DFT results

PBEsol ΔSCF on r2SCAN+rVV10 geometries run on bare Ni(111), surface Ni atom (bonded to 9 Ni, and to Co of the adsorbate; 0.1 Å below the adsorbate-free surface's top heavy atom) beside the adsorbed product of the step CoCp(CO)2 → Co(C5H5)(CO)* + CO*, coverage 1.20 per nm² (remark: its lab check passed, but had no case like this; its calibration, in a metal, may not carry over; the product may have lower forms; about the mean of a spin-split line) finished: EB(Ni 2p3/2) (EF = 0, calibrated to one experimental line) = 852.10 eV